- Nb2Ru2C3 in C2/m: r²SCAN ⟨d⟩ from the Ru site to its 4 NNs 2.050 Å